Calculated properties

- La3AgSnS7 [P63], (10-10) surface: DFT (r2SCAN) γ_surf 0.60 J/m2
- (110)-oriented ZrSc4N5 surface [#65]: DFT (r2SCAN) γ_surf 1.78 J/m2
- Mg6Zn7SnTe7Se7 [R3], (41-50) surface: DFT (r2SCAN) γ_surf 0.37 J/m2
- (0001)-oriented Pb2Zr3Sc2B8 surface [#187]: DFT (r2SCAN) γ_surf 0.42 J/m2
- (213)-oriented ReV2 surface [#139]: DFT (r2SCAN) γ_surf 3.59 J/m2
- Ni2AlSi3 [P-3m1], (01-13) surface, no spin: DFT (r2SCAN) γ_surf 1.45 J/m2
- (010)-oriented GdLi3I6 surface [#12]: DFT (r2SCAN) γ_surf 0.05 J/m2
- (210)-oriented Cu3SbS3 surface [#62]: r2SCAN+rVV10 γ_surf 0.52 J/m2
- (001)-oriented Na2S2O7 surface [#5]: DFT (r2SCAN) (remark: perhaps lowered by a distortion) γ_surf 0.30 J/m2
- (13-1)-oriented Hf2Cu3NaO6 surface [#12]: DFT (r2SCAN) γ_surf 0.88 J/m2
- (011)-oriented AgCaBaIO6 surface [#7]: DFT (r2SCAN) (remark: may be polar) γ_surf 0.70 J/m2
- (221)-oriented AlTm3O6 surface [#36]: DFT (r2SCAN) (remark: may be polar) γ_surf 1.44 J/m2
- (100)-oriented MgY2Te4 surface [#62]: r2SCAN+rVV10 γ_surf 0.57 J/m2
- (105)-oriented Zr8C5O4 surface [#71]: DFT (r2SCAN) γ_surf 1.75 J/m2
- (001)-oriented Sc3GeSe2 surface [#71]: DFT (r2SCAN) γ_surf 0.87 J/m2
- (100)-oriented FeScGe2 surface [#55]: DFT (r2SCAN) γ_surf 1.32 J/m2
- (0001)-oriented Zr2Y5N6F2 surface [#166]: DFT (r2SCAN) γ_surf 0.11 J/m2
- (0001)-oriented Mo3Zn2O8 surface [#186]: DFT (r2SCAN) (remark: may be polar) γ_surf 1.02 J/m2
- (100)-oriented BeCu2SiTe4 surface [#7]: DFT (r2SCAN) (remark: may be polar) γ_surf 0.41 J/m2
- (0001)-oriented In2Ta3C2 surface [#194]: DFT (r2SCAN) γ_surf 1.06 J/m2
- (11-2)-oriented HfGaLaCaO6 surface [#7]: DFT (r2SCAN) γ_surf 1.36 J/m2
- Sr5O4Te [Cmcm], (010) surface: DFT (r2SCAN) γ_surf 0.28 J/m2
- (102)-oriented GaBe2CuSe4 surface [#121]: DFT (r2SCAN) γ_surf 0.48 J/m2
- (10-11)-oriented Zn3K14As6O surface [#148]: r2SCAN+rVV10 γ_surf 0.30 J/m2